Al3AsSb2 (I-4m2, No. 119), neutral V_Sb, 54-atom cell by LDA → computed HOMO-LUMO gap 0.000 eV